First-principles data

P4/nmm ZrSiSe(001)/Fm-3m TiC(100) junction / r²SCAN+rVV10 / work of separation 0.477 J/m² / shortest distance across 2.94 Å / contact potential 0.268 eV
Fm-3m Mg2Ge(110)/Fm-3m BaF2(110) junction, fit 2 / r²SCAN+rVV10 / work of separation 1.06 J/m² / shortest distance across 1.98 Å / interface dipole 2.28 eV
Fm-3m Al(100) on C2/m TaAs2(20-1) / r²SCAN+rVV10 / work of separation 1.92 J/m² / shortest distance across 2.42 Å / contact potential -0.886 eV
Fm-3m Pt(111) on Pnma TiSi(001) / r²SCAN+rVV10 / work of separation 4.89 J/m² / shortest distance across 2.24 Å / contact potential 1.87 eV
P63/mmc La(0001) on P63/mmc Mo2GaC(0001) / r²SCAN+rVV10 / work of separation 3.40 J/m² / shortest distance across 2.97 Å / contact potential -1.29 eV
Cmcm CaSO4(100) on R-3m Ge4As2Te7(0001) / r²SCAN+rVV10 / work of separation 0.247 J/m² / shortest distance across 3.24 Å / interface dipole 0.0672 eV
I-42d CuGaSe2(101)/P-4m2 AlInAs2(100) [zincblende (110)] junction / r²SCAN+rVV10 / work of separation 0.883 J/m² / shortest distance across 2.27 Å / interface dipole 0.0310 eV
I4/mcm CuAl2(110)/C2/m BiSe2(100) junction / r²SCAN+rVV10 (remark: this method failed a lab check: work of separation) / work of separation 1.42 J/m²